Simulation summary

compound; space group; theory; result; lab value
YbCo2Si2; No. 139; r²SCAN; "reflectance at a wavelength of 450 nm 41 %; reflectance at a wavelength of 550 nm 44 %; reflectance at a wavelength of 633 nm 54 %; reflectance at a wavelength of 650 nm 55 %"; -
cupromolybdite (Cu3Mo2O9); -; r²SCAN shifted to the HSE06 gap; "refractive index n along [100] at λ = 589 nm 2.08; index of refraction along b at a wavelength of 589 nm 2.18; index of refraction along c at a wavelength of 589 nm 2.13"; -
Rb2NbO3F; No. 107; r²SCAN; mean atomic volume 17 Å3/atom; -
CoSb2Se4; No. 12; r²SCAN+rVV10; "Co–Se nearest-neighbor distance 2.48 Å; Sb–Se nearest-neighbor distance 2.63 Å"; -
Y3Rh5Ga2; No. 127; r²SCAN; "yttrium 4d occupation number per atom 1.9; Y 4d-band center vs. E_F (occupied states) -2.32 eV; rhodium 4d occupation number per atom 8.4; Rh 4d-band center vs. E_F (occupied states) -2.32 eV; gallium 4s occupation number per atom 1.1; Ga 4s-band center vs. E_F (occupied states) -7.40 eV"; -
C12H12Na2O14Rb2; No. 2; r²SCAN+rVV10; "E_above_hull 122 meV per atom; atomization energy per atom 4.92 eV atom⁻¹; ρ_calc 2.21 g/cm^3"; -
silver nitrite; No. 44; r²SCAN+rVV10; "electron effective mass along [001] 1.2 mₑ; electron mass parallel to the a-axis 1.5 mₑ; electron m* (∥ b) 8.7 mₑ"; -
RbNaThBr6; No. 163; r²SCAN+rVV10; "rubidium 4p occupation number per atom 6.0; DOS-weighted average of E − E_VBM over occupied Rb 4p states -8.66 eV; thorium 6d occupation number per atom 2.1; thorium 5f occupation number per atom 0.6; DOS-weighted average of E − E_VBM over occupied Th 5f states -0.52 eV; bromine 4p occupation number per atom 5.5"; -
Tb3Ni6Ga2; No. 229; r²SCAN; "modulus of the gallium nuclear quadrupole coupling e²Qq/h 17.9 MHz; highest ν_NQR(Ga) 8.96 MHz"; -
Rb2CrCl5·H2O; Pnma; r²SCAN+U shifted to the HSE06 gap; "refractive index n along [100] at λ = 589 nm 1.69; index of refraction along b at a wavelength of 589 nm 1.75; index of refraction along c at a wavelength of 589 nm 1.73"; -
CoNiGa2; No. 123; r²SCAN; "magnetization 0.28 T; spin polarisation P(E_F) 19 %"; -
CaGe(PO4)2; C2/c; r²SCAN; "K/μ 1.49; compressional wave velocity 6.94 km s⁻¹; S-wave velocity V_S 4.13 km s⁻¹; average sound velocity 4.57 km s⁻¹; Debye characteristic temperature 603 K; minimum phonon thermal conductivity 1.7 W/m-K"; -
YVRu2; No. 123; r²SCAN; "400–700 nm absorption cross section per volume of a sphere in water in the small-particle limit 8.6 μm²/μm³; 700–1350 nm absorption cross section per volume of a sphere in water in the small-particle limit 3.1 μm²/μm³"; -
Zr3Zn11; No. 71; r²SCAN; "closest Zn–Zn contact distance 2.40 Å; Zr–Zn nearest-neighbor distance 2.91 Å"; -
C15 TbMn2; Fd-3m; r²SCAN; density of states at the Fermi level 0.71 per eV per atom; -
CeNi2Sn2; No. 129; r²SCAN; calculated band gap 0.0 eV; band gap 0 eV (CaBe2Ge2 type, a metal, no gap)
Rb4ZnSb2; No. 166; r²SCAN+SOC; E_g (r2SCAN+SOC) 1.16 eV; -
Sr5Pd4; No. 12; r²SCAN; "palladium 4d occupation number per atom 9.7; Pd 4d-band center vs. E_F (occupied states) -2.53 eV"; -
YAu2Al2; P4/nmm; r²SCAN; N(E_F) including spin-orbit coupling 0.40 per eV per atom; -
Li5SbSe4; No. 71; r²SCAN shifted to the HSE06 gap; "long-wavelength refractive index 2.74; electronic contribution to the dielectric constant 7.50; RI at 589 nm 3.14; zero-frequency electronic birefringence Δn(0) 0.128; Δn at 589 nm 0.228; energy at which direct absorption first reaches 1 per micrometre 1.90 eV"; -
CrFeP2; No. 31; r²SCAN; "chromium 3d occupation number per atom 5.3; Cr 3d-band center vs. E_F (occupied states) -2.71 eV; iron 3d occupation number per atom 6.9; Fe 3d-band center vs. E_F (occupied states) -2.56 eV; phosphorus 3p occupation number per atom 3.6; P 3p-band center vs. E_F (occupied states) -4.83 eV"; -
Mg2Te3O8; C2/c; r²SCAN shifted to the HSE06 gap; "refractive index at 589 nm in a direction 35° from the a axis 1.93; index of refraction along b at a wavelength of 589 nm 1.96; n(589 nm) at 26° from c 2.09"; -
NaBa3NbO6; No. 167; r²SCAN; "electron density-of-states effective mass 2.6 mₑ; conduction band effective density of states N_c at room temperature 1e+20 cm^-3; energy separation between the two lowest conduction bands 0.35 eV; effective hole mass 4.7 mₑ; density-of-states mass m_d* for holes 11 mₑ; VB effective density of states at room temperature 8.7e+20 cm^-3"; -
Li8MnO6; No. 148; r²SCAN+U; formation energy per atom -2.1 eV atom⁻¹; -